Crystal  Space group  System  Theory  Remark  Lowest resonant phonon-scattering frequency, sharp or broad, from the scattering phase shifts [THz]
c-BN  -  substitutional As on the B site (As_B), charge +2  HSE06 (partly with r2SCAN force constants) + T-matrix  not checked against measurements; the defect's scattering is probably a little low; a charged defect's resonance can depend on the cell's size; from a small supercell, whose images affect the defect strongly  8.3
4H-SiC  -  silicon vacancies, 4H polytype, quasi-cubic (k) Si site, charge +2  r2SCAN + T-matrix  not checked against measurements; the defect's scattering is probably a little low; a charged defect's resonance can depend on the cell's size; the change in the bonds probably reaches beyond the atoms calculated; rough, as its electronic state depends on the k-points; a lower structure may have been missed; this charge state may not be the stable one; sensitive to a small gap between the defect's levels  11
wurtzite AlN  -  substitutional vanadium on the Al site, neutral, 2 unpaired electrons  PBEsol (partly with r2SCAN force constants) + T-matrix  not checked against measurements; leaves out scattering by the defect's spin or reorientation  4.2
ZnInGaO4  R3m  Ta on In's site, ordered model, charge +2  PBEsol (partly with r2SCAN force constants) + T-matrix  not checked against measurements; the defect's scattering is probably a little low; a charged defect's resonance can depend on the cell's size; the real, disordered material conducts heat much less well  1.7